First-principles data

With r²SCAN, we obtain for BaRuIrGe2 (I-4m2) a density of electronic states g(E) within roughly 0.2 eV on either side of the Fermi level of 0.385 states/eV per atom, a Drude ħω_p (rms average over x, y and z) of 3.503 eV, a free-carrier plasma energy in the ab plane of 2.963 eV, a ħω_p,c of 4.388 eV, a bulk resistivity × MFP, directional mean of 21.28 10⁻¹⁶ Ω m² and an in-plane ρ0 × λ (⊥ c) of 30.42 10⁻¹⁶ Ω m².
Calculations on Si4C3Ge (P-43m) (at 16 GPa) with PBEsol+SOC yield a density of electronic states g(E) within roughly 0.2 eV on either side of the Fermi level of 0.133 states/eV per atom.
Calculations on Hf2TiCN2 (Imm2) with LDA yield a density of electronic states g(E) within roughly 0.2 eV on either side of the Fermi level of 0.316 states/eV per atom.
Calculations on BaY3Pd (Pm-3m) with SCAN+rVV10 yield a density of electronic states g(E) within roughly 0.2 eV on either side of the Fermi level of 1.324 states/eV per atom.
Calculations on Pd2AuZn3 (P4/mmm) (+0.5% biaxial strain in the (001) plane) with LDA (VWN) yield a density of electronic states g(E) within roughly 0.2 eV on either side of the Fermi level of 0.315 states/eV per atom.
With LDA, we obtain for Cs2CdHgSb2 (P-6m2) (on the lattice of Rb2CdHgSb2) a density of electronic states g(E) within roughly 0.2 eV on either side of the Fermi level of 0.051 states/eV per atom.
With LDA, we obtain for Li2PdGa (F-43m) a density of electronic states g(E) within roughly 0.2 eV on either side of the Fermi level of 0.351 states/eV per atom and a Fermi velocity averaged over the Fermi surface of 8.703 10⁵ m/s.
With MS-B86bl, we obtain for AgAs3O6 (P2/m) a density of electronic states g(E) within roughly 0.2 eV on either side of the Fermi level of 0.254 states/eV per atom.
With PBEsol, we obtain for VMo (Imma) (on the lattice of NbMo) a density of electronic states g(E) within roughly 0.2 eV on either side of the Fermi level of 0.923 states/eV per atom, a Fermi velocity averaged over the Fermi surface of 3.989 10⁵ m/s, a Drude ħω_p (rms average over x, y and z) of 5.576 eV and a bulk resistivity × MFP, directional mean of 8.337 10⁻¹⁶ Ω m².
Calculations on Ba2Zn2SnAs (P-6m2) with HSE06 yield a density of electronic states g(E) within roughly 0.2 eV on either side of the Fermi level of 0.663 states/eV per atom.
Calculations on diiron silicide (Fe2Si) (P-3m1) (+0.75% shear strain between [0001] and [11-20]) with SCAN+rVV10 (remark: doubtful) yield a density of electronic states g(E) within roughly 0.2 eV on either side of the Fermi level of 0.268 states/eV per atom, a spin polarization near the Fermi level of 80.51 % and a maximum local spin moment of 2.745 Bohr magnetons.
With r²SCAN, we obtain for YPt2Al3 (P6/mmm) a density of electronic states g(E) within roughly 0.2 eV on either side of the Fermi level of 0.383 states/eV per atom.
Calculations on TiRh2 (Cmmm) with PBEsol yield a density of electronic states g(E) within roughly 0.2 eV on either side of the Fermi level of 0.693 states/eV per atom, a Drude ħω_p (rms average over x, y and z) of 4.879 eV and a bulk resistivity × MFP, directional mean of 9.457 10⁻¹⁶ Ω m².
Calculations on Sc3ZnAl2 (P4/mmm) (+3% biaxial strain in the (110) plane, other dimensions held) with PBEsol yield a density of electronic states g(E) within roughly 0.2 eV on either side of the Fermi level of 0.594 states/eV per atom, a strain energy per atom of 20.00 meV per atom and an average in-plane stress (σxx + σyy)/2 (tensile > 0) of 5.384 GPa.
Calculations on MgNi2Ga (P4/mmm) (on the lattice of MgPd2Ga) with HISS (remark: doubtful: it relaxed to a cell whose proportions differ from the given one's by over 8%) yield a density of electronic states g(E) within roughly 0.2 eV on either side of the Fermi level of 0.208 states/eV per atom, a spin polarization near the Fermi level of -5.39 % and a maximum local spin moment of 0.784 Bohr magnetons.
Calculations on PdGe (P213) with PBEsol yield a density of electronic states g(E) within roughly 0.2 eV on either side of the Fermi level of 0.328 states/eV per atom.
With AM05, we obtain for Ti4GaC2S (P-6m2) a density of electronic states g(E) within roughly 0.2 eV on either side of the Fermi level of 0.286 states/eV per atom.
Calculations on Y2PdAg (P4/mmm) (+2% biaxial strain in the (110) plane) with LDA yield a density of electronic states g(E) within roughly 0.2 eV on either side of the Fermi level of 0.777 states/eV per atom and an average in-plane stress (σxx + σyy)/2 (tensile > 0) of 2.423 GPa.
With PBEsol, we obtain for Hg4SSeTe2 (R-3m) (at 1.5 GPa) a density of electronic states g(E) within roughly 0.2 eV on either side of the Fermi level of 0.546 states/eV per atom.
Calculations on Rh2Cu3 (I4/mmm) (at 16 GPa) with r2SCAN+D3(BJ)-ATM yield a density of electronic states g(E) within roughly 0.2 eV on either side of the Fermi level of 0.844 states/eV per atom, a spin polarization near the Fermi level of -38.87 % and a maximum local spin moment of 0.668 Bohr magnetons.
With LDA, we obtain for Y3Ru2Zn (P4/mmm) a density of electronic states g(E) within roughly 0.2 eV on either side of the Fermi level of 0.674 states/eV per atom.
Calculations on MnCo (Pmma) (at 4 GPa) with HSE06 yield a density of electronic states g(E) within roughly 0.2 eV on either side of the Fermi level of 0.425 states/eV per atom and a Fermi velocity averaged over the Fermi surface of 5.800 10⁵ m/s.
Calculations on HfSn2 (Cmcm) with HSEsol+SOC yield a density of electronic states g(E) within roughly 0.2 eV on either side of the Fermi level of 0.279 states/eV per atom.
Calculations on molybdenum monocarbide (MoC) (Cmcm) (at 12 GPa) with r2SCAN+SOC yield a density of electronic states g(E) within roughly 0.2 eV on either side of the Fermi level of 0.449 states/eV per atom and a Fermi velocity averaged over the Fermi surface of 6.273 10⁵ m/s.
Calculations on SrCaAu2Ga2 (P-3m1) with PBEsol yield a density of electronic states g(E) within roughly 0.2 eV on either side of the Fermi level of 0.538 states/eV per atom.
With mBEEF, we obtain for Zr2MoAg (P4/mmm) a density of electronic states g(E) within roughly 0.2 eV on either side of the Fermi level of 0.793 states/eV per atom and a Fermi velocity averaged over the Fermi surface of 4.018 10⁵ m/s.
Calculations on YCo2BGe (I4mm) with MS2 yield a density of electronic states g(E) within roughly 0.2 eV on either side of the Fermi level of 0.446 states/eV per atom.
With HSE06, we obtain for PdNiGe (P4/nmm) (+1% uniaxial strain along [001]) a density of electronic states g(E) within roughly 0.2 eV on either side of the Fermi level of 0.134 states/eV per atom, a strain energy per atom of 0.886 meV per atom and a σ_uniaxial (tensile > 0) of 2.112 GPa.
With optB88-vdW, we obtain for SnSi3Ge4 (R3m) a density of electronic states g(E) within roughly 0.2 eV on either side of the Fermi level of 0.052 states/eV per atom.
Calculations on Ca3Al4Ga2 (P-62m) with WC (remark: doubtful) yield a density of electronic states g(E) within roughly 0.2 eV on either side of the Fermi level of 0.382 states/eV per atom.
Calculations on Heusler ScPd2Sn (+1% uniaxial strain along [001]) with r2SCAN+SOC yield a density of electronic states g(E) within roughly 0.2 eV on either side of the Fermi level of 0.448 states/eV per atom and a Fermi velocity averaged over the Fermi surface of 5.236 10⁵ m/s.
With vdW-DF-cx, we obtain for CaLaNi (Cmcm) a density of electronic states g(E) within roughly 0.2 eV on either side of the Fermi level of 0.890 states/eV per atom.